ωB97X-D3(BJ) gives gaseous As(SiH3)2 (name: bis(silyl)arsenic) a Hirshfeld charge on As of -0.03 e, a Hirshfeld charge on each silyl ligand of 0.02 e, an integrated spin density on the As atom (Hirshfeld partitioning) of 0.82 and a Hirshfeld spin population on each silyl ligand of 0.09.